Si(100)-(2×1), with one OH and one H on each dimer, and every OH on the same side of the row, reaction O-H* + MoO2Cl2 → O-MoO2Cl* + HCl (first ligand exchange), 1.18 nm² cell by transition-state theory on rev-vdW-DF2//r2SCAN+rVV10 (remark: r2SCAN+rVV10 missed its lab check on barriers) => log₁₀ of the rate of crossing the barrier from the gas, per free site, in s⁻¹, at p = 1 Torr and T = 100 °C 2.6, log₁₀ of the rate of crossing the barrier from the gas, per free site, in s⁻¹, at p = 1 Torr and T = 200 °C 2.0, log₁₀ of the rate of crossing the barrier from the gas, per free site, in s⁻¹, at p = 1 Torr and T = 300 °C 1.7, log₁₀ of the rate of crossing the barrier from the gas, per free site, in s⁻¹, at p = 1 Torr and T = 400 °C 1.5, log₁₀ of the first-order rate constant for reaction from the adsorbed state, in s⁻¹, at 100 °C 5.2, log₁₀ of the first-order rate constant for reaction from the adsorbed state, in s⁻¹, at 200 °C 6.8
hydroxylated (101) surface of α-cristobalite SiO2, 4.9 OH nm⁻², all single silanols, reaction O-HfI3* + H2S → O-HfI2(SH)* + HI (co-reactant's ligand exchange; following O-H* + HfI4 → O-HfI3* + HI; the grafted Hf is bonded to one O and one OH of the surface), slab model with a 1.63 nm² lateral cell by transition-state theory on r2SCAN+rVV10 (remark: this method missed its lab check on barriers; the products lie above the transition state) => log₁₀ of the rate of crossing the barrier from the gas, per free site, in s⁻¹, at p = 1 Torr and T = 100 °C -3.7, log₁₀ of the rate of crossing the barrier from the gas, per free site, in s⁻¹, at p = 1 Torr and T = 200 °C -2.6, log₁₀ of the rate of crossing the barrier from the gas, per free site, in s⁻¹, at p = 1 Torr and T = 300 °C -2.0, log₁₀ of the rate of crossing the barrier from the gas, per free site, in s⁻¹, at p = 1 Torr and T = 400 °C -1.5, log₁₀ of the first-order rate constant for reaction from the adsorbed state, in s⁻¹, at 100 °C 0.0, log₁₀ of the first-order rate constant for reaction from the adsorbed state, in s⁻¹, at 200 °C 2.4